Simulation summary

We ran PBEsol on Ni substituting for Mn in MnAu2Al (P4/mmm) (1 in 8) (remark: not the ground state; doubtful: it relaxed to a cell whose proportions differ from the given one's by over 8%) and found that its substitution energy E_sub is -0.44 eV. When a cobalt-for-copper substitution (Co(Cu)) in LaCuO3 (R-3c) (1/8 substitution) is calculated with PBEsol (remark: doubtful), the substitution energy E_sub is -1.43 eV. We ran HSE06 on a palladium-for-platinum substitution (Pd(Pt)) in A15 Mo3Pt (Pm-3n) (1/8 substitution) and found that its substitution energy E_sub is 0.80 eV. We ran SevenNet-l3i5 (machine-learned potential) on a zinc-for-manganese substitution (Zn(Mn)) in theta-MnN (I4/mmm) (1/16 substitution) and found that its substitution energy E_sub is 1.54 eV. We ran PBEsol on a platinum-for-rhodium substitution (Pt(Rh)) in MnRhCoGe (F-43m) (1/8 substitution) and found that its substitution energy E_sub is 0.43 eV. We ran HSE06 on a chlorine-for-selenium substitution (Cl(Se)) (next to 1 Si and 1 Sn) in ordered Sn0.25Ge0.5Si0.25Se2 (P2) (1/16 substitution) and found that its substitution energy E_sub is 0.02 eV. When Pt substituting for Ag in MgY2Ag (Fm-3m) (1 in 8) is calculated with HSE06, the substitution energy E_sub is -2.05 eV. We ran PBEsol on a scandium-for-magnesium substitution (Sc(Mg)) in wolframite-type MgMoO4 (1/4 substitution) and found that its substitution energy E_sub is -1.58 eV.